DFT results

1. SrRhSb2 (Cmcm): r2SCAN+rVV10 Re ε_r at 633 nm wavelength -0.66, dielectric loss factor ε″ at 633 nm wavelength 15
2. monoclinic Pt3PdTa (No. 15): r2SCAN Re ε_r at 633 nm wavelength 6.2, dielectric loss factor ε″ at 633 nm wavelength 26
3. hexagonal TiU2 (No. 191): r2SCAN Re ε_r at 633 nm wavelength -4.2, dielectric loss factor ε″ at 633 nm wavelength 44
4. tetragonal Pd2MgSc (No. 123): r2SCAN Re ε_r at 633 nm wavelength -4.9, dielectric loss factor ε″ at 633 nm wavelength 11
5. tetragonal La2Ca4As3O2 (No. 139): r2SCAN Re ε_r at 633 nm wavelength 8.1, dielectric loss factor ε″ at 633 nm wavelength 1.9
6. orthorhombic AuAgLaSr (No. 38): r2SCAN Re ε_r at 633 nm wavelength -5.8, dielectric loss factor ε″ at 633 nm wavelength 8.0
7. orthorhombic AlGaCuV (No. 47): r2SCAN Re ε_r at 633 nm wavelength 8.8, dielectric loss factor ε″ at 633 nm wavelength 17
8. monoclinic InAu4 (No. 14): r2SCAN Re ε_r at 633 nm wavelength -14, dielectric loss factor ε″ at 633 nm wavelength 16